{"compound": "1T-HfSe₂", "method": "LDA", "wavenumber of the lowest-lying optical phonon at the Brillouin zone centre (negative if imaginary) [1/cm]": 96.22}
{"compound": "Ga3AlP4", "space_group": "Pmm2", "method": "GGA-PBEsol", "wavenumber of the lowest-lying optical phonon at the Brillouin zone centre (negative if imaginary) [1/cm]": 90.14, "relative permittivity εr (electronic contribution, averaged over directions)": 10.03, "polarization-averaged long-wavelength refractive index": 3.168}
{"compound": "Zn₂SeS", "space_group": "P4̄m2, No. 115", "system": "(001)-plane biaxial strain: -1%", "method": "GGA-PBEsol", "wavenumber of the lowest-lying optical phonon at the Brillouin zone centre (negative if imaginary) [1/cm]": 71.09}
{"compound": "titanium niobium silicide (TiNbSi₄)", "space_group": "Amm2, No. 38", "method": "MACE-MPA-0 (machine-learned potential)", "wavenumber of the lowest-lying optical phonon at the Brillouin zone centre (negative if imaginary) [1/cm]": 123.9}
{"compound": "Al₂SeS", "system": "2D sheet", "method": "r²SCAN", "wavenumber of the lowest-lying optical phonon at the Brillouin zone centre (negative if imaginary) [1/cm]": 131.4}
{"compound": "WTiCSi", "space_group": "R3m", "method": "MACE-MPA-0 (machine-learned potential)", "wavenumber of the lowest-lying optical phonon at the Brillouin zone centre (negative if imaginary) [1/cm]": 134.0}
{"compound": "BiTeI", "system": "sheet, +2% biaxial strain in its plane", "method": "GGA-PBEsol", "wavenumber of the lowest-lying optical phonon at the Brillouin zone centre (negative if imaginary) [1/cm]": 65.09}
{"compound": "tin zinc oxide (SnZnO₂)", "space_group": "P4/nmm, No. 129", "method": "LDA", "wavenumber of the lowest-lying optical phonon at the Brillouin zone centre (negative if imaginary) [1/cm]": -121.0}